compound & symmetry & system & theory & remark & result \\
\hline
ordered Hf$_{0.5}$Zr$_{0.5}$O$_{2}$ & Pc & La-W pair (La$_{Hf}$–W$_{Hf}$), polar orthorhombic phase, Hf and Zr in alternate (001) planes, charge -2, spin 3/2, about C1 symmetry, nucleus: Zr with 7 O at 2.05 to 2.31 Å, 3.46 Å from the atom with the most spin & HSE06 hybrid DFT & - & net spin on the atom (in its Voronoi cell) 0.013 electrons; net s spin on the atom (in its PAW sphere) 0.004 electrons; net d spin on the atom (in its PAW sphere) 0.010 electrons \\
monoclinic ZrO2 & P21/c & Os on Zr's site, charge +1, spin 3/2, about C1 symmetry, nucleus: Zr with 7 O at 2.04 to 2.35 Å, 3.38 Å from the atom with the most spin & DD-PBE0 on HSE06 geometries & - & net spin on the atom (in its Voronoi cell) 0.008 electrons \\
alpha-Al$_{2}$O$_{3}$ & R-3c & La-La pair (La$_{Al}$–La$_{Al}$), charge -1, spin 1/2, about C1 symmetry, nucleus: La with 10 O at 2.18 to 3.04 Å, part of the defect and with the most spin & HSE06 hybrid DFT & - & net spin on the atom (in its Voronoi cell) 0.299 electrons; net s spin on the atom (in its PAW sphere) 0.004 electrons; net p spin on the atom (in its PAW sphere) 0.009 electrons; net d spin on the atom (in its PAW sphere) 0.194 electrons; net f spin on the atom (in its PAW sphere) 0.053 electrons \\
monoclinic HfO2 & P21/c & C on O's site next to W on Hf's site, charge -1, spin 1/2, on the O site with 4 Hf at a mean 2.20 Å, about C1 symmetry, nucleus: Hf with 6 O at 2.06 to 2.24 Å and 1 C at 2.29 Å, 3.53 Å from the atom with the most spin & r2SCAN on HSE06 geometries & - & net spin on the atom (in its Voronoi cell) -0.006 electrons \\
β-SiC & - & Fe-for-Si substitution (Fe$_{Si}$), 3C polytype, charge 0, spin 2, about C3v symmetry, nucleus: Si with 4 C at 1.88 to 1.89 Å, 3.07 Å from the atom with the most spin, mean of 3 alike & HSE06 hybrid DFT & may be spin-contaminated & net spin on the atom (in its Voronoi cell) 0.010 electrons; net s spin on the atom (in its PAW sphere) 0.002 electrons; net p spin on the atom (in its PAW sphere) 0.001 electrons; net d spin on the atom (in its PAW sphere) 0.003 electrons \\
Si & - & Au-Se pair (Au$_{Si}$–Se$_{Si}$), charge +1, spin 1, about C3v symmetry, nucleus: Si with 4 Si at 2.34 to 2.36 Å, 3.86 Å from the atom with the most spin, mean of 6 alike & HSE06 hybrid DFT & the ground state is unsure & net spin on the atom (in its Voronoi cell) 0.042 electrons; net s spin on the atom (in its PAW sphere) 0.002 electrons; net p spin on the atom (in its PAW sphere) 0.011 electrons; net d spin on the atom (in its PAW sphere) 0.004 electrons \\
hexagonal La2O3 & P-3m1 & Y on La's site, charge +1, spin 1/2, about C1 symmetry, nucleus: La with 7 O at 2.30 to 2.85 Å, 2.85 Å from the atom with the most spin & DD-PBE0 on HSE06 geometries & - & net spin on the atom (in its Voronoi cell) 0.002 electrons \\
sinoite (Si$_{2}$N$_{2}$O) & - & Sc-for-Si substitution (Sc$_{Si}$), charge +1, spin 1, about C1 symmetry, nucleus: Si with 1 O at 1.59 Å and 3 N at 1.70 to 1.73 Å, 4.38 Å from the atom with the most spin & HSE06 hybrid DFT & - & net spin on the atom (in its Voronoi cell) -0.005 electrons; net s spin on the atom (in its PAW sphere) -0.003 electrons; net p spin on the atom (in its PAW sphere) -0.009 electrons; net d spin on the atom (in its PAW sphere) 0.001 electrons \\